Computed values

Sn/Mo(110), single adatom at a close-packed step | transition-state theory on r2SCAN+rVV10 (remark: this method missed its lab check on barriers; the slab's magnetism may be an artefact) | interlayer mass-transport rate per path, hopping mechanism, downward, at 25 °C: 0.0046 s⁻¹ | interlayer mass-transport rate per path, hopping mechanism, downward, at 100 °C: 4.0 s⁻¹ | interlayer mass-transport rate per path, hopping mechanism, downward, at 250 °C: 9000 s⁻¹ | interlayer mass-transport rate per path, hopping mechanism, downward, at 400 °C: 640000 s⁻¹
a-InZnO (In:Zn = 5:1), O atom (bonded to 3 In at 2.04 to 2.07 Å), defect-free, melt-quenched sample 3 | r2SCAN with semicore states (remark: such values missed their lab check; a learned potential made the glass) | ¹⁷O NMR quadrupolar coupling parameter C_Q: 5.05 MHz
one Sr atom on suspended single-layer 1T-SnS₂ with a closest-spaced pair of V_S, one per face | rev-vdW-DF2 on r2SCAN+rVV10 geometries (remark: the same calculation in r2SCAN+rVV10 missed its lab check; a lower state that displaces an atom of the sheet isn't counted) | energy at the most stable site relative to an adatom on the pristine sheet: -0.72 eV
theta-aluminum(III) oxide (space group C2/m, no. 12), F on the O site paired with Ga on the Al site, charge 0, spin 1/2, on the Al site with 4 O at a mean 1.77 Å and the O site with 3 Al at a mean 1.83 Å, about Cs symmetry, nucleus: O with 3 Al at 1.73 to 1.88 Å, 4.11 Å from the atom with the most spin | r2SCAN on HSE06 geometries (remark: this charge is never the stable one; in a test radical the isotropic part was over 25% off the all-electron value) | ¹⁷O A_iso: -11.0 MHz | A_dip(¹⁷O) (A∥ = A_iso + 2A_dip): -0.71 MHz
a-InGaO (In:Ga = 1:5), O atom (bonded to 3 Ga at 1.89 to 2.03 Å), defect-free, melt-quenched sample 4 | r2SCAN with semicore states (remark: such values missed their lab check; a learned potential made the glass) | ¹⁷O NMR quadrupolar coupling parameter C_Q: 5.76 MHz
hydroxylated bixbyite In2O3(111), with 3.4 bridging OH per nm², band of the skeletal bend at Mo bonded to Cl and three O (mixed with the skeletal bend at In bonded to six O; In-O stretch of O bonded to In and Mo; 2 modes per cell) at the reacting site after the step O-H* + MoO2Cl2 → O-MoO2Cl* + HCl, 1.8 nm² cell | PBEsol (remark: not checked against measurements; noisy force constants; the product may have lower forms) | out-of-plane IR intensity per cell: 3.1 km/mol
a-GaZnO (Ga:Zn = 5:1), Ga atom (neighbours O at 1.80, 1.81, 1.84 and 1.89 Å; nearest metal Ga at 3.13 Å; 2.36 Å from the defect) at interstitial H (charge +1; as a hydroxyl; nearest metals Ga at 2.4 Å, Zn at 2.5 Å, Zn at 2.5 Å, Ga at 2.6 Å and Ga at 2.8 Å) | r2SCAN (remark: not checked against measurements; a learned potential made the glass; without the cell's charged background, about 0.2 eV higher per unit of positive charge; with the core hole its sign may differ) | initial-state Ga 1s core-level shift (CLS) from the mean Ga binding energy in the defect-free film: -0.25 eV | initial-state ΔBE(Ga 1s) vs. the same atom without the defect: 0.56 eV
an O vacancy near the interface of HfSiO4 on Si(001), 7.4 Å into the amorphous HfSiO4 from interface 2, the lower (001) face of Si against HfSiO4, at a site bonded to 1 Hf + 1 Si, Fermi level at the VBM of Si, against O2 molecules | r2SCAN (remark: one site in one model; not converged with the cell's size; a lower structure may be missing; not checked against measurements) | E_f (q = +2): 6.23 eV
hydroxylated β-Ga₂O₃ substrate, (010) face, OH site density 5.8 nm^-2 (terminal) and 5.8 nm^-2 (bridging), reaction O-GaEt2* + N2O → O-GaEt(OEt)* + N2 (oxidant's insertion; following O-H* + GaEt3 → O-GaEt2* + C2H6; the grafted Ga is bonded to one O and one OH of the surface), surface cell area 1.37 nm² | transition-state theory on ωB97M-V//r2SCAN+rVV10 (remark: not checked against measurements) | log10 k (s⁻¹) for barrier crossing from the adsorbed state, 300 °C: -8.4 | log10 k (s⁻¹) for barrier crossing from the adsorbed state, 400 °C: -5.3
iridium (Ir) (space group Fm3̄m, no. 225), ledge along [11̄2] on the (110)-oriented surface, vicinal (11 9 1̄), 11.1 Å terraces, step height 1 ML, no reconstruction, Ir site with CN = 6 for r_cut = 3.25 Å | PBEsol | outward displacement from the bulk position normal to the vicinal surface: -0.20 angstrom | average relative bond-length change Δd/d_bulk: -3.8 % | ε_d − E_F (occupied states only): -2.84 eV
α-quartz SiO2 (space group P3221), Mg on Si's site next to S on O's site, charge +2, C1 symmetry, local vibrational mode: the only one, mainly a stretch of O-S, in a phonon gap | r2SCAN (remark: may lie within the host's longitudinal optical band) | fractional contribution to the kinetic energy of the mode from one oxygen atom located 1.59 Å from the defect sulfur: 0.54 | fraction of the mode's kinetic energy localized on the defect's S atom: 0.17 | fractional contribution to the kinetic energy of the mode from one oxygen atom located 1.62 Å from the defect sulfur: 0.14
hexagonal molybdenum(IV) telluride, Ni on the Mo site | r2SCAN+rVV10 | nickel Bader net charge at a total defect charge of +2: 0.06 e | nickel Bader net charge at a total defect charge of +1: 0.06 e